Simulation summary

LaRh2O6 (lanthanum rhodium oxide) in No. 162, +2.4% biaxial strain in the (10-10) plane, other dimensions held by r2SCAN → total magnetic moment per atom 0.33 μ_B/atom
IrRh2Fe3Pt2 intermetallic in No. 69, on the lattice of IrRh2Fe3Co2 by LDA → total magnetic moment per atom 1.02 μ_B/atom
Mn2Ni5Co intermetallic in No. 156 by r2SCAN → total magnetic moment per atom 1.58 μ_B/atom
CoAg2Ni6Cu6 in Fmm2, at 4 GPa by OFR2 → total magnetic moment per atom 0.31 μ_B/atom
CuV2O6 (copper vanadium oxide) in No. 2, +2% uniaxial strain along [001] by HISS → total magnetic moment per atom 0.11 μ_B/atom
La2NiO4 in I4/mmm by LDA → total magnetic moment per atom 0.00 μ_B/atom
CrCoPd6 intermetallic in No. 123 by optB86b-vdW (remark: not the ground state) → total magnetic moment per atom 0.73 μ_B/atom
MnCr5 in Cmmm by PBEsol → total magnetic moment per atom 0.02 μ_B/atom
MnGa2Se4 (manganese gallium selenide) in No. 82, +1% uniaxial strain along [001] by HSE06 → total magnetic moment per atom 0.71 μ_B/atom
Cu2SnSiF12 in P-1 by r2SCAN → total magnetic moment per atom 0.12 μ_B/atom
TlNiGaF6 in P312 by r2SCAN → total magnetic moment per atom 0.22 μ_B/atom
V3S2Te4 in No. 156 by r2SCAN+rVV10 → total magnetic moment per atom 0.35 μ_B/atom
Pt3Mn4 intermetallic in No. 146, at 5 GPa by r2SCAN (remark: not the ground state) → total magnetic moment per atom 2.36 μ_B/atom
GaAl3Ru4Ti4Nb4 in No. 215 by optB88-vdW → total magnetic moment per atom 0.41 μ_B/atom
FePt5 in P4/mmm, spins parallel by AM05 → total magnetic moment per atom 0.54 μ_B/atom
TiV2NbO8 (titanium vanadium niobium oxide) in No. 10 by WC → total magnetic moment per atom 0.25 μ_B/atom
MnZrSrBaO6 in No. 216, spins 120° spiral by LDA → total magnetic moment per atom 0.00 μ_B/atom
CeSF in P4/nmm, +1.5% biaxial strain in the (001) plane by OFR2 → total magnetic moment per atom 0.33 μ_B/atom
NaMnAs (sodium manganese arsenide) in No. 129, at 4.5 GPa by PBEsol+SOC → total magnetic moment per atom 0.50 μ_B/atom
Ru3Ge in Fm-3m, on the lattice of Fe3Ge by LDA (VWN) → total magnetic moment per atom 0.00 μ_B/atom
CoNiCu in P3m1, at 8 GPa by PBEsol → total magnetic moment per atom 0.68 μ_B/atom
alpha-MoNiO4 by optB88-vdW → total magnetic moment per atom 0.33 μ_B/atom
Cr2Hf3C2N3 in No. 160 by MS-B86bl → total magnetic moment per atom 0.40 μ_B/atom
Pb2FeTaO6 (lead iron tantalum oxide) in No. 123, -2.4% biaxial strain in the (110) plane by PBEsol (remark: not the ground state) → total magnetic moment per atom 0.28 μ_B/atom